Simulation summary

AlCrO2Cl2 (space group No. 25); r2SCAN+U+rVV10; average QTAIM charge of Al 2.56 e; average QTAIM charge of Cr 1.79 e; average QTAIM charge of O -1.47 e; average QTAIM charge of Cl -0.70 e